Computed values

| Formula | Space group | Theory | Remark | Result |
|---|---|---|---|---|
| CuAl2 | I4/mcm | PBEsol on rescaled r2SCAN geometries | not checked against measurements | bulk ballistic conductance per area at 300 K (along [1-1-1]) 0.983 ×10¹⁵ S/m² |
| IrAl | Pm-3m, cubic | PBEsol + non-self-consistent spin-orbit coupling on rescaled r2SCAN geometries | not checked against measurements | bulk ballistic conductance per area at 300 K (along [10-1]) 0.307 ×10¹⁵ S/m² |
| WSi2 | I4/mmm | PBEsol + non-self-consistent spin-orbit coupling on rescaled r2SCAN geometries | not checked against measurements | bulk ballistic conductance per area at 300 K (along [010]) 0.131 ×10¹⁵ S/m² |
| W (tungsten) | Im-3m, cubic | PBEsol + non-self-consistent spin-orbit coupling on rescaled r2SCAN geometries | not checked against measurements | bulk ballistic conductance per area at 300 K (along [1-1-1]) 0.869 ×10¹⁵ S/m² |
| Pt (platinum) | Fm-3m, cubic | PBEsol + non-self-consistent spin-orbit coupling | not checked against measurements | bulk ballistic conductance per area at 300 K (along [1-10]) 1.76 ×10¹⁵ S/m² |
| NbP (niobium phosphide) | I4<sub>1</sub>md, tetragonal | r2SCAN | not checked against measurements | bulk ballistic conductance per area at 300 K (along [110]) 0.0661 ×10¹⁵ S/m² |
| NiAl (nickel monoaluminide) | Pm-3m, cubic | PBEsol on rescaled r2SCAN geometries | not checked against measurements | bulk ballistic conductance per area at 300 K (along [10-1]) 1.03 ×10¹⁵ S/m² |
| NiSi<sub>2</sub> (nickel disilicide) | Fm-3m, cubic | PBEsol on rescaled r2SCAN geometries | not checked against measurements | bulk ballistic conductance per area at 300 K (along [100]) 0.552 ×10¹⁵ S/m² |